{"formula": "ZrTiSnS6", "case": "2D form", "xc": "r2SCAN+rVV10", "ionization potential [eV]": 6.76}
{"formula": "BiInSe2Te", "case": "2D form", "xc": "LAK", "ionization potential [eV]": 6.17}
{"formula": "As2S3", "case": "sheet, -1% uniaxial strain in its plane, at right angles to a shortest lattice vector", "xc": "PBEsol", "ionization potential [eV]": 5.59}
{"formula": "GeSb2S4", "case": "sheet", "xc": "PBE", "remark": "doubtful", "ionization potential [eV]": 5.05}
{"formula": "WSSe", "case": "2D form, in-plane strain: -2%, biaxial", "xc": "r2SCAN", "remark": "doubtful", "ionization potential [eV]": 5.91}
{"formula": "In2PBr", "case": "2D form", "xc": "PBE+D3(BJ)", "ionization potential [eV]": 5.50}
{"formula": "Sb2Ge3O9", "case": "2D form, uniaxial strain ε_yy = +1.5%, y in-plane and ⊥ shortest lattice vector", "xc": "PBEsol", "ionization potential [eV]": 6.45}
{"formula": "ordered MoS1.5Se0.5", "case": "2D form, in-plane strain: -2.4%, biaxial", "xc": "r2SCAN", "remark": "doubtful", "ionization potential [eV]": 6.09}
{"formula": "ordered Cd0.5Zn0.5F2", "case": "2D form, uniaxially strained by +1.2% along a shortest lattice vector", "xc": "PBE+SOC", "ionization potential [eV]": 8.65}
{"formula": "In2SbF", "case": "2D form", "xc": "RPBE", "remark": "doubtful", "ionization potential [eV]": 4.13}
{"formula": "SnGeSb4Te8", "case": "2D form", "xc": "PBE", "ionization potential [eV]": 4.76}
{"formula": "tin dioxide", "case": "2D form", "xc": "HSE06", "ionization potential [eV]": 9.61}
{"formula": "WSeTe", "case": "2D form", "xc": "PBEsol", "remark": "doubtful", "ionization potential [eV]": 5.33}
{"formula": "ScInNb2S4Se4", "case": "2D form", "xc": "r2SCAN", "remark": "doubtful", "ionization potential [eV]": 5.66}
{"formula": "GeSb2Se4", "case": "2D form", "xc": "LDA", "remark": "doubtful", "ionization potential [eV]": 4.99}
{"formula": "HfZrS4", "case": "sheet", "xc": "r2SCAN", "ionization potential [eV]": 6.76}
{"formula": "ScBiSe2Te", "case": "2D form", "xc": "HSE06", "remark": "doubtful", "ionization potential [eV]": 6.55}
{"formula": "Hg3AsSe4I", "case": "2D form", "xc": "PBEsol", "remark": "doubtful", "ionization potential [eV]": 5.71}
{"formula": "CdPbO2", "case": "2D form, in-plane strain: -2%, biaxial", "xc": "rev-vdW-DF2", "remark": "doubtful", "ionization potential [eV]": 4.17}
{"formula": "BiSbTe3", "case": "sheet", "xc": "HSEsol", "remark": "doubtful", "ionization potential [eV]": 5.51}
{"formula": "Bi5SbTe9", "case": "2D form", "xc": "LDA", "ionization potential [eV]": 5.46}
{"formula": "indium monoselenide", "case": "2D form", "xc": "HSE06", "ionization potential [eV]": 6.44}
{"formula": "tin diselenide", "case": "2D form", "xc": "PBE", "ionization potential [eV]": 6.05}
{"formula": "TiSn2S6", "case": "2D form, in-plane strain: +0.75%, biaxial", "xc": "TPSS", "ionization potential [eV]": 6.59}